Computed values

With PET-OMAD-S (machine-learned potential), we obtain for orthorhombic SrCuZnAs2 (F222) (F222 atomic arrangement) a formation energy of -0.5 eV/atom.
Calculations on tetragonal BaSrCaFeSe6 (P42/mmc) with SOGGA (remark: doubtful: it includes the strain energy of another functional's geometry) yield a formation energy of -1.0 eV/atom.
Calculations on InAlWS6 (P-31c) with DFT-LDA (remark: doubtful: it includes the strain energy of another functional's geometry) yield a formation energy of -0.6 eV/atom.
Calculations on orthorhombic La3Pd4Zn4 (Immm) with r²SCAN yield a formation energy of -0.7 eV/atom.
With HSE, we obtain for orthorhombic Cu3MnSe2S2 (Cmm2) a formation energy of -0.3 eV/atom.
With DFT-LDA, we obtain for tetragonal LaFe4Al8 (I4/mmm) (ferromagnetic configuration) (remark: doubtful: it includes the strain energy of another functional's geometry) a formation energy of -0.4 eV/atom.
Calculations on Ti4InCN2 (P-6m2) with MACE-MPA-0 (machine-learned potential) yield a formation energy of -1.1 eV/atom.
Calculations on rhombohedral NiIn2AlO6 (R3) with r²SCAN-L (remark: doubtful: it includes the strain energy of another functional's geometry) yield a formation energy of -1.9 eV/atom.
With PET-OMAD-S (machine-learned potential), we obtain for monoclinic YCuSnS3 (P21/m) a formation energy of -1.1 eV/atom.
Calculations on hexagonal V4ZnC2As (P-6m2) with r²SCAN-L yield a formation energy of -0.5 eV/atom.
Calculations on tetragonal ScB4N5 (I-4) with RPA@r²SCAN (remark: doubtful: it includes the strain energy of another functional's geometry) yield a formation energy of -1.0 eV/atom.
Calculations on trigonal Pb4Sn2Se5Te (P3m1) with GGA-PBEsol yield a formation energy of -0.5 eV/atom.
With RPA@r²SCAN, we obtain for hexagonal Ti4C2TeSe (P-6m2) a formation energy of -1.0 eV/atom.
With MACE-MPA-0 (machine-learned potential), we obtain for hexagonal NbIr2 (P6/mmm) a formation energy of -0.3 eV/atom.
Calculations on rhombohedral cesium hexafluorobromate (CsBrF6) (R-3m) with optB88-vdW yield a formation energy of -1.8 eV/atom.
With MACE-MPA-0 (machine-learned potential), we obtain for monoclinic WHf2SSe5 (Cm) (remark: doubtful: it includes the strain energy of another functional's geometry) a formation energy of -1.0 eV/atom.